First-principles data

Mg₆ZnBi in Amm2; r²SCAN; nearest neighbours (Mg–Mg): 3.04 Å; nearest neighbours (Mg–Zn): 3.07 Å; nearest neighbours (Mg–Bi): 3.14 Å
B in Pnnm; r²SCAN; electron effective mass: 0.52 electron masses; vs experiment: B (β-rhombohedral, R-3m): electron mass 4.5 m_e
Sc3CoIr2 in Cmmm; r²SCAN; formation energy: -0.87 eV per atom
RbMnTiSe3 in P21/m; r²SCAN+rVV10 shifted to the HSE06 gap; theoretical onset above band gap: 0.20 eV; onset of direct absorption at 10 per μm: 2.20 eV; direct absorption at 589 nm: 3.5 per μm; efficiency of an ideal solar cell 0.5 μm thick by direct absorption: 24.8 %